Compound; Symmetry; System; Method; Result
TiNbCuRuAl₄; P4̄m2, tetragonal; 2 + 2 superlattice; revPBE; density of states within about 0.4 eV of the Fermi level 0.664 states/eV per atom
Na₆ZnAlSn; Cm, monoclinic; 1 + 1 superlattice; r2SCAN; density of states within about 0.4 eV of the Fermi level 0.298 states/eV per atom
AlCNi₃; Pm3̄m, cubic; -; LDA; density of states within about 0.4 eV of the Fermi level 0.455 states/eV per atom
LaYRh₂As₂; Imm2, orthorhombic; 1 + 1 superlattice; vdW-DF2; density of states within about 0.4 eV of the Fermi level 0.577 states/eV per atom
Ti₄GaSn; P6̄m2, hexagonal; 1 + 1 superlattice; LDA; density of states within about 0.4 eV of the Fermi level 0.951 states/eV per atom
Cu₂CoSn; Cmcm, orthorhombic; -; r2SCAN; "density of states within about 0.4 eV of the Fermi level 0.496 states/eV per atom; spin polarisation near the Fermi level -37.34 %"
BaAl₂Ga₂; I4/mmm, tetragonal; 1 + 1 superlattice; PBE+D4; density of states within about 0.4 eV of the Fermi level 0.295 states/eV per atom
ScNbRu₂; Fm3̄m, cubic; -; PBE; density of states within about 0.4 eV of the Fermi level 0.292 states/eV per atom
Nb₂CN; P6̄m2, hexagonal; 2 + 2 superlattice; PBE; density of states within about 0.4 eV of the Fermi level 0.497 states/eV per atom
Ni₄SbPAs₂; Pmm2, orthorhombic; 2 + 2 superlattice; PBEsol; density of states within about 0.4 eV of the Fermi level 0.552 states/eV per atom
TaW₂; Fmmm, orthorhombic; -; vdW-DF-C09; density of states within about 0.4 eV of the Fermi level 0.477 states/eV per atom
Pb₄C₂SiGe; Pm, monoclinic; 1 + 1 superlattice; r2SCAN; density of states within about 0.4 eV of the Fermi level 0.223 states/eV per atom